Calculated properties

the HfN(100)–1L phosphorene interface was studied in r2SCAN+rVV10 with HSE06 band edges (remark: this method failed a lab check: a barrier's change between two contacts, against spectra), where its n-type SBH equals 0.150 eV and its p-type SBH equals 1.37 eV.
Within r2SCAN+rVV10, Cu3Sn(100) deposited on Li3Sb(111) (remark: this method failed a lab check: work of separation) is found to have an ideal work of separation of 0.870 J/m2.